First-principles data

crystal & space group & theory & result \\
\hline
triclinic PNH$_{2}$I$_{4}$ & P1 & optB86b-vdW & net magnetization 0.00 μB per atom \\
tetragonal K$_{2}$OsNbO$_{6}$ & P4/mmm & DFT-r2SCAN & mass density 6.20 g/cm³; cohesive energy of the solid 5.46 eV/atom \\